compound; symmetry; system; theory; result
MgSe4TeZn4; Imm2, no. 44; -; r2SCAN meta-GGA; static dielectric constant 9.2
NbRu2Ti; P4/mmm, no. 123; +1.2% shear strain between [100] and [001]; PET-OMAD-S (machine-learned potential); lowest optical phonon at the zone centre (negative if imaginary) 124.5 cm⁻¹
NiPZn; P4/nmm, no. 129; -; HSE06 hybrid DFT; volume 13.1 Å³/atom
S2SeTe2Zn5; R3m, no. 160; +1.5% uniaxial strain along [1-100]; Stillinger-Weber (force field); volume 24.1 Å³/atom
AsLa2O8V; I-4m2, no. 119; -; r2SCAN meta-GGA; "highest zone-centre vibration of the computed cell 885.3 cm⁻¹; energy of mixing from LaVO4 and LaAsO4 in the I41/amd structure -0.493 meV/atom"
Hf4ScTi; Amm2, no. 38; -2.4% biaxial strain in the (100) plane; optB86b-vdW; density of states within about 0.2 eV of the Fermi level 0.756 states/eV per atom
LiScNiSi; F-43m; -; PBEsol+DMFT; "largest lasting moment of a d shell in the paramagnet 0.006 μB; largest instantaneous moment of a d shell 0.997 μB"
TiMoRu3Ir3; P4mm; -; WC; calculated band gap 0.00 eV